DFT results

With r2SCAN, we obtain for Bi<sub>6</sub>Ga<sub>5</sub>In (space group P3m1) a heat of formation of -0.02 eV/atom.

Calculations on CaSrNI (space group P-6m2) with PBEsol+D3(BJ) (remark: without LO-TO splitting) yield an ω<sub>max</sub>(Γ) of 463 cm^-1.